{"formula": "fergusonite TbTaO4 (010) surface", "case": "t_film = 5.5 Å", "xc": "DFT (r2SCAN)", "remark": "doubtful: the cell isn't fully relaxed", "electron affinity [eV]": 4.49}
{"formula": "rhombohedral La2CoMnO6", "case": "Al replacing Mn, site fraction 1/4", "xc": "DFT (PBEsol)", "density of states within about 0.4 eV of the Fermi level [states/eV per atom]": 0.261, "spin polarisation near the Fermi level [%]": 13.55, "net spin moment of the cell [μB]": 12, "largest spin moment on one atom [μB]": 2.766}
{"formula": "CaPtPdGa2 (100) surface", "sg": "P4/nmm", "case": "t_film = 8.2 Å", "xc": "hybrid DFT (HSE06)", "remark": "doubtful: it includes the strain energy of another functional's geometry", "surface energy [J/m2]": 1.06}
{"formula": "Mg3Cd3Zn2S8", "sg": "P-4", "case": "neutral Zn vacancy (site 1 of 2), 32-atom cell", "xc": "hybrid DFT (HSE06)", "net spin moment of the cell [μB]": 2, "largest spin moment on one atom [μB]": 0.300}
{"formula": "1T-NbTe2", "case": "Bi replacing Te, x_Bi = 12.5%", "xc": "r²SCAN+D3(BJ)", "density of states within about 0.4 eV of the Fermi level [states/eV per atom]": 0.616}
{"formula": "MgYPd2 (110) surface", "sg": "P4/mmm", "case": "t_film = 4.8 Å", "xc": "hybrid DFT (HSE06)", "work function [eV]": 3.27}
{"formula": "Ca2MgAg3 (10-10) surface", "sg": "P-3m1", "case": "t_film = 13.0 Å", "xc": "hybrid DFT (HSE06)", "remark": "doubtful: it includes the strain energy of another functional's geometry", "surface energy [J/m2]": 0.70}
{"formula": "InAl3P3Sb", "sg": "Cm", "xc": "hybrid DFT (HSE06)", "computed band gap [eV]": 1.07}